Calculated properties

Task: estimate the r²SCAN result for an O atom (bonded to 4 In; to 3 In without the defect; 3.27 Å from the defect) at interstitial H (charge -1; as a hydroxyl; nearest metals In at 2.4 Å, In at 2.5 Å, In at 2.6 Å, In at 2.8 Å and In at 3.1 Å) in In2O3 in the amorphous state (remark: such values missed their lab check; a learned potential made the glass; the structure isn't a minimum in HSE06; metals trap two of the electrons, and in HSE06 such forms are almost never as stable as charge +1; includes a lasting rearrangement of the glass).
Answer: C_Q(¹⁷O) 2.63 MHz and electric-field-gradient (EFG) asymmetry η 0.76

Task: estimate the optB88-vdW//rev-vdW-DF2 result for the reaction CH3CH* + O* → CH2CH* + OH* on Co(0001) (remark: the same calculation in rev-vdW-DF2 missed its lab check).
Answer: reaction barrier referenced to the separately adsorbed reactants 1.28 eV

Q: What does r²SCAN give for defect complex V_O + 2 H near the heterointerface of an amorphous Al2O3 film on amorphous InGaZnO4 (within non-crystalline InGaZnO4, 2.4 Å from interface no. 1) (remark: one site in one model; a nearby site is lower; a lower state of another sort isn't counted; a lower structure may be missing; the passivant doesn't stay bonded at the defect; includes a wider rearrangement of the stack; not checked against measurements)?
A: The total detachment energy of 2 H to free atoms, Fermi level at the valence band edge of amorphous InGaZnO4 is 8.77 eV and the total detachment energy of 2 H to free atoms, Fermi level at midgap of amorphous InGaZnO4 is 7.25 eV.

Task: estimate the r²SCAN result for the niobium interstitial (Nb_i) in diamond cubic elemental silicon in Fd-3m (N↑ − N↓ equivalent to 3 μB at q = +2 and 2 μB at q = +1) (remark: such barriers missed their lab check, and real ones can be far lower).
Answer: non-radiative electron-capture barrier by Marcus theory, starting from charge state +2 1.92 eV, classical hole trapping barrier from configuration-coordinate potential energy curves, defect charge +1 before capture 0.02 eV and activation barrier for capture of a hole at charge +1, Marcus model 0.01 eV

Q: What does RPBE//rev-vdW-DF2 give for the bond-breaking step MoO2Br2* → MoO2Br* + Br* on oxygen-precovered molybdenum (110), 6.2 O nm⁻² (slab cell with a surface area of 1.12 nm²) (remark: the layer rearranges into a higher form than its reference, and a lower one may exist; it may split as it lands)?
A: The intrinsic activation energy of the surface step, from the adsorbed reactant is 0.35 eV.

Q: What does HSE06 ΔSCF on r2SCAN geometries give for an In atom (neighbours O at 2.07, 2.09, 2.10, 2.10 and 2.24 Å; nearest metal Zn at 3.10 Å) in InGaZnO4 quenched into the amorphous state at 3 K ps⁻¹ (defect-free quenched configuration #2) (remark: not checked against measurements; a learned potential made the glass)?
A: The In 3d chemical shift in binding energy, referenced to the average of all In sites in the defect-free film is -0.08 eV.

Q: What does LAK on r2SCAN geometries give for an O atom (bonded to 2 Ga and 1 Zn at 1.79 to 2.05 Å) in amorphous Ga-Zn oxide (Ga:Zn = 2:1) (defect-free, quenched sample 2) (remark: such values missed their lab check; a learned potential made the glass)?
A: The C_Q(¹⁷O) is 4.60 MHz.

Task: estimate the ωB97M-V//ωB97X-D3(BJ) result for gaseous BCl2(NMe2) (name: dichloro(dimethylamino)borane).
Answer: N 2p contribution to the hole orbital after ionisation without geometry relaxation 58 %, Cl 3p contribution to the hole orbital after ionisation without geometry relaxation 16 %, H 1s contribution to the hole orbital after ionisation without geometry relaxation 15 %, C 2p contribution to the hole orbital after ionisation without geometry relaxation 5 %, B 2p contribution to the hole orbital after ionisation without geometry relaxation 4 % and RMS radius of the orbital vacated by vertical ionization 1.8 Å